Simulation summary

With a mean-field microkinetic model on rev-vdW-DF2 (worse than guessing on published processes), we obtain for the Ti5Si3 film grown by thermal ALD from successive Ti(C6H6)2, Si2Cl6 and H2 exposures, in that order, on Si/Ti-terminated Ti5Si3(0001) (doses: 10 Pa for 2 s then 100 Pa for 10 s then 100 Pa for 10 s, with 5 s purges) (remark: this model missed its lab check; growth from the precursor alone may be false; the model has no sink for the precursor's carbon, so any that stays limits growth; some by-products' volatility is assumed; saturation is unsure, as dense layers rebuild the surface; etching, with solid C favoured; that may be false, as this functional puts deposition too far uphill; the amount may depend on the film's assumed reach) a net Si growth per cycle (400 °C) of -5.6 atoms/nm² and a net Ti growth per cycle (400 °C) of -9.4 atoms/nm².
Calculations on TiSi grown by three-step thermal ALD on Si-terminated TiSi(210) (indexed with b < c < a) from TiI4, SiHCl3 and H2 in that order (doses: 10 Pa for 2 s then 100 Pa for 10 s then 100 Pa for 10 s, with 5 s purges) with a mean-field microkinetic model on optB88-vdW//rev-vdW-DF2 (worse than guessing on published processes) (remark: this model missed its lab check; some by-products' volatility is assumed; etching; that may be false, as this functional puts deposition too far uphill) yield a net Si growth per cycle (300 °C) of -0.71 atoms/nm² and a net Ti growth per cycle (300 °C) of -0.71 atoms/nm².
With a mean-field microkinetic model on RPBE//rev-vdW-DF2 (worse than guessing on published processes), we obtain for thermal ALD of TiSi2 on Si-terminated C49-TiSi2(021) (axes a < c < b) from Ti(N(CH3)2)2Cl2, then SiH3CH3 (doses: 10 Pa for 2 s then 100 Pa for 10 s, with 5 s purges) (remark: this model missed its lab check; growth from the precursor alone may be false; the model has no sink for the precursor's carbon, so any that stays limits growth; saturation is unsure, as dense layers rebuild the surface; no growth of TiSi2, with solid SiC favoured; that may be false, as this functional puts deposition too far uphill; not yet steady) a net Si growth per cycle (400 °C) of 0.022 atoms/nm² and a net Ti growth per cycle (400 °C) of 0.00 atoms/nm².
With a mean-field microkinetic model on r2SCAN+rVV10//rev-vdW-DF2 (worse than guessing on published processes), we obtain for thermal ALD of TaSi2 on Si-terminated TaSi2(10-12) from TaH3Cp2, then SiH4 (doses: 10 Pa for 2 s then 100 Pa for 10 s, with 5 s purges) (remark: this model missed its lab check; the model has no sink for the precursor's carbon, so any that stays limits growth; saturation is unsure, as dense layers rebuild the surface; no growth of TaSi2, with solid SiC favoured; that may be false, as this functional puts deposition too far uphill) a net Si growth per cycle (100 °C) of 0.00 atoms/nm², a net Ta growth per cycle (100 °C) of 0.00 atoms/nm², a net Si growth per cycle (200 °C) of 0.00 atoms/nm², a net Ta growth per cycle (200 °C) of 0.00 atoms/nm², a net Si growth per cycle (300 °C) of 0.00 atoms/nm² and a net Ta growth per cycle (300 °C) of 0.00 atoms/nm².